An In atom (bonded to 6 O; 3.83 Å from the defect) at interstitial H (charge -1; as H on metal; nearest metals In at 1.8 Å, Ga at 1.9 Å, Ga at 2.5 Å, Ga at 2.8 Å and In at 3.8 Å) in amorphous InGaZnO4 cooled from the melt at 3 K/ps was studied in r2SCAN (remark: not checked against measurements; a learned potential made the glass; usually not the lowest form at this charge; includes a lasting rearrangement of the glass; without the cell's charged background, about 0.2 eV higher per unit of positive charge; with the core hole its sign may differ), where its In 1s binding energy shift in the initial-state approximation, relative to the In mean in the pristine film equals -0.64 eV and its initial-state ΔBE(In 1s) vs. the same atom without the defect equals -0.03 eV.